Simulation summary

| Formula | Symmetry | Functional | Result |
|---|---|---|---|
| tetragonal VWCr2 intermetallic | P4/mmm, no. 123 | DFT-r2SCAN | bare intraband plasma frequency ħω_p 5.99 eV; lowest volume plasmon energy Ep 11.31 eV; opaque-surface solar absorptance α_sol 41 %; light transmittance τv of a 10 nm layer 11 %; width of the hyperbolic frequency range 0.00 eV; average interband ε₂ between 800 and 2500 nm 21 |
| tetragonal AgCu2TaS4 (silver copper tantalum sulfide) | I-42m, no. 121 | DFT-r2SCAN | volume per atom 20.1 A^3/atom |
| rhombohedral Y8CSe3S3 | R-3m, no. 166 | DFT-r2SCAN | yttrium 4d density of states at the Fermi energy per eV per yttrium atom 0.70; carbon 2p density of states at the Fermi energy per eV per carbon atom 0.048; selenium 4p density of states at the Fermi energy per eV per selenium atom 0.069; sulfur 3p density of states at the Fermi energy per eV per sulfur atom 0.056 |
| BeAl2S4 | I-4 | DFT-r2SCAN | energy above the convex hull 8 meV atom⁻¹; crystal binding energy relative to isolated atoms 4.50 eV/atom; mass density 2.37 g/cc |